CoIrSrO6 (P312) | PET-OMat-S (machine-learned potential) | shear modulus (Hill average): 40.81 GPa | Young's modulus (Hill average): 107.0 GPa | elastic constant C11: 198.5 GPa | elastic constant C12: 101.4 GPa | elastic constant C13: 52.31 GPa | elastic constant C33: 104.7 GPa